First-principles data

At the PBEsol+DMFT level, Fe substituting for Mo (next to 4 Se and 2 Te) in TaMoSe3Te in Pmm2 (25% Fe) shows a highest long-lived on-site d-electron moment in the paramagnetic (PM) phase of 0.230 μB and a max. d-shell μ_inst of 1.803 μB. According to MS1, monoclinic Sn2CoCu4S7 in C2 (remark: not the ground state) has a magnetization M of 0.2 μB per atom. At the PBEsol level, the (001) surface of KInS in Cmcm (9.0 Å film) shows an EA of 2.7 eV. According to r²SCAN, the (001) surface of RbZnI3 in C2/m (17.5 Å film) has an EA of 2.3 eV. At the HISS level, tetragonal Al4CoIr5 (110) in P4/mmm (4.2 Å thick film) (remark: doubtful: it includes the strain energy of another functional's geometry) shows a specific surface energy of 2.8 J/m². According to PBEsol, an In substitutional on Mo in orthorhombic VMo2ZrS8 in Imm2 (1/4 substitution) (remark: doubtful: it includes the strain energy of another functional's geometry) has a substitution energy of 4.9 eV. According to r²SCAN, trigonal Zn2Au2MgSr (11-20) in P-3m1 (4.5 Å thick film) has an average distance from each atom to its closest neighbor of 2.747 Å, an extent of the slab's atomic coordinates along the surface normal of 2.669 Å and a closest atom–atom distance of 2.611 Å. According to LDA, a Ge substitutional on Al (site 1 of 3) in tetragonal Al5In in P4/mmm (1/20 substitution) (remark: doubtful: it includes the strain energy of another functional's geometry) has a substitution energy of 0.2 eV. At the r2SCAN+D3(BJ) level, a neutral Zn self-interstitial in orthorhombic ZnSbI in Cmcm (relative to the pure elements, supercell of 30 atoms) shows an E_form of 1.6 eV. At the PBEsol level, orthorhombic Y3GeC (100) in Cmcm (7.4 Å thick film) (remark: doubtful: the cells may differ in a second way, such as a distortion that only some of them made, so their differences needn't come from the stated change) shows a specific surface energy of 1.3 J/m². At the PBEsol level, tetragonal Mg2ZnNb3 in P4/mmm shows a V/N of 18 Å³/atom. At the PBEsol level, rhombohedral HfSHBr in R3m shows a conduction-band effective mass of 0.71 mₑ. At the r2SCAN+SOC level, a neutral H interstitial in Pb3CdSSe3 in P1 (32-atom cell, from the pure elements) (remark: doubtful: it includes the strain energy of another functional's geometry) shows an E_form of 1.0 eV. At the r²SCAN level, a neutral Cs monovacancy in cubic cesium cadmium chloride (supercell of 35 atoms) shows an average outward relaxation of the first-neighbor shell around the defect of 0.086 Å and a maximum change in position of a host atom of 0.105 Å. At the HSE06 level, a (110) film of GaN (about 8 Å thick, with In for the outermost Ga) shows a work function φ of 4.0 eV. According to r2SCAN+rVV10, monoclinic yttrium pentaphosphide (001) in P21/m (10.3 Å thick film) has a work function φ of 4.0 eV. At the rVV10 level, a two-dimensional (2D) nanosheet of trigonal MnSeF in P3m1 (4-layer slab) shows a computed E_gap of 0.0 eV. According to PBEsol, the (11-20) surface of Cd3Zn2S2Se3 in R3m (8.2 Å film) has a computed E_gap of 1.7 eV. At the r2SCAN+rVV10 level, As substituting for S (4-fold site) in MgMnBi2S4Br2 in C2/m (1 in 12) (remark: not the ground state) shows a M_tot per cell of 14 μB and a largest local spin magnetic moment μ_spin of 4.452 μB. At the r2SCAN+rVV10 level, the (010) surface of MnSbS2Cl in Pnma (3.8 Å film) (remark: not the ground state) shows an ionization potential of 6.0 eV. According to rVV10, a neutral S monovacancy (site 5 of 5) in trigonal TaZr2Hf2S10 in P-3m1 (relative to the pure elements, supercell of 45 atoms) has an E_form of 4.1 eV. According to rVV10, monoclinic AlGeSe in C2/m has a B_0 of 36 GPa. At the SOGGA level, tetragonal Y4N3 (100) in I4/mmm (4.9 Å thick film) shows a near-Fermi-level density of states (DOS, window half-width ≈ 0.2 eV) of 0.724 states/eV per atom. At the LDA level, tetragonal Al2GaCr in I4/mmm shows a near-Fermi-level density of states (DOS, window half-width ≈ 0.4 eV) of 0.373 states/eV per atom and a largest local spin magnetic moment μ_spin of 2.200 μB. At the optB88-vdW level, the (110) surface of VRu2Ga in Fm-3m (8.4 Å film) shows a work function φ of 4.9 eV. At the r2SCAN+rVV10+SOC level, a Te substitutional on Se (site 2 of 4) in monoclinic TaHf2TiSe8 in P2/m (1/16 substitution) shows a near-Fermi-level density of states (DOS, window half-width ≈ 0.4 eV) of 0.344 states/eV per atom. At the mBEEF level, the (001) surface of LaZrAs in P4/nmm (8.2 Å film) (remark: doubtful: it includes the strain energy of another functional's geometry) shows a specific surface energy of 0.6 J/m². At the r2SCAN+D3(BJ) level, Hf4Ta4Te3Se in I4mm shows a V/N of 22 Å³/atom. At the HSE06 level, monoclinic TaVO4 in P2/c (remark: doubtful) shows a computed largest gap near E_F of 2.545 eV. According to TM, tetragonal PdY2Ca (110) in P4/mmm (10.0 Å thick film) (remark: doubtful) has a near-Fermi-level density of states (DOS, window half-width ≈ 0.2 eV) of 1.034 states/eV per atom. According to r²SCAN, a Ba substitutional on La in monoclinic LuYLa2O6 in P21/c (1/8 substitution) has a M_tot per cell of 0.972 μB and a largest local spin magnetic moment μ_spin of 0.089 μB. At the HSE06 level, trigonal NbHf3C2Si2 (11-20) in P3m1 (4.8 Å thick film) shows a near-Fermi-level density of states (DOS, window half-width ≈ 0.2 eV) of 0.411 states/eV per atom.